Calculations on an O atom (neighbours Zn at 1.98 Å (which has 4 O), In at 2.10 Å (4 O), Zn at 2.11 Å (4 O), In at 2.17 Å (5 O); 2.49 Å from the defect) at an O vacancy (charge +2; the missing O was bonded to 1 In, 1 Ga and 1 Zn; nearest metals Ga at 2.1 Å, In at 2.5 Å, Zn at 2.5 Å, In at 3.3 Å and Ga at 3.4 Å) in underdense amorphous InGaZnO4 of density 4.75 g/cm³ (smeared by 1 eV, energy axis anchored to the peak position measured for ZnO) with r2SCAN with half a core hole (remark: not checked against measurements; a learned potential made the glass) yield a cross section at the 1st of 3 maxima in the O K-edge NEXAFS spectrum of 1.22 Mb, a peak absorption cross section at the oxygen K edge (2nd peak out of 3) of 0.83 Mb and an O K-edge XANES intensity at the top of peak 3 of 3 (as a cross section) of 0.56 Mb. Calculations on an O atom (neighbours Ga at 1.84 Å (which has 4 O), Zn at 1.98 Å (4 O), Zn at 2.04 Å (4 O), Zn at 2.21 Å (4 O)) in gallium zinc oxide (amorphous, 1 Ga per 1 Zn) (no defects, quench #1, broadening = 1 eV, energy calibrated to expt. ZnO peak) with r2SCAN with a full core hole (remark: not checked against measurements; a learned potential made the glass) yield a cross section at the 1st of 2 maxima in the O K-edge NEXAFS spectrum of 1.37 Mb and a peak absorption cross section at the oxygen K edge (2nd peak out of 2) of 0.41 Mb.